Q: What does r²SCAN + dilute-defect thermodynamics give for Al2Ti (Cmmm) (0.2 at.% excess Al, with the a axis shorter than b) (remark: this method missed its lab check on diffusion in compounds)?
A: The effective diffusion activation energy along [100] at 300 °C, Al vacancy mechanism, sum of formation and migration energies is 3.30 eV and the effective activation energy for Al interstitial-mediated diffusion along the a axis at 300 °C (formation + migration) is 3.52 eV.

Task: estimate the PBEsol + dilute-defect thermodynamics result for ZrAl (Cmcm) (0.2 at.% excess Al) (remark: the same calculation in r2SCAN missed its lab check on diffusion in compounds).
Answer: effective diffusion activation energy, Al vacancy mechanism, c direction, 300 °C, including vacancy formation and migration 3.71 eV, effective diffusion activation energy, Zr vacancy mechanism, c direction, 300 °C, including vacancy formation and migration 3.84 eV, apparent c-axis diffusion activation energy at 300 °C, Al antisite–vacancy complex mechanism, formation plus migration 3.56 eV, apparent c-axis diffusion activation energy at 300 °C, Zr antisite–vacancy complex mechanism, formation plus migration 5.54 eV, Q_eff (Al interstitial, ∥ c, 300 °C), formation plus migration 3.14 eV and Q_eff (Zr interstitial, ∥ c, 300 °C), formation plus migration 4.69 eV